Formula & Symmetry & System & Functional & Volume [Å³/atom] \\
\hline
hexagonal NaGeP & P6_3mc & - & HSE06 hybrid DFT & 21.7 \\
orthorhombic InAgSr & Imm2 & (001) plane strained biaxially by -2.25% & HSE12s & 27.7 \\
tetragonal PtAg & P4/mmm & 1/1 superlattice & PET-OMAD-S (machine-learned potential) & 15.7 \\
orthorhombic Ni2CoScB2 & Cccm & - & vdW-DF-cx & 10.2 \\
rhombohedral SrCs2Se2O8 & R-3m & - & r2SCAN0+SOC & 17.6 \\
Si2C & I-4m2 & - & GFN1-xTB (tight binding) & 14.3 \\
monoclinic Ti2CdC & Cm & - & GAM & 15.2 \\
HfZrTi2S8 & P3m1 & - & SCAN+rVV10 & 20.8 \\
trigonal PdPtTe3S & P3m1 & - & rVV10 & 24.1 \\
BeZn3STe3 & R3m & - & DFT (PBEsol) & 24.1 \\
rhombohedral SiSTe & R-3m & (0001) plane strained biaxially by +0.75% & optB86b-vdW & 22.7 \\
trigonal Al2Ga3TlN6 & P3m1 & - & HSE06 hybrid DFT & 11.9 \\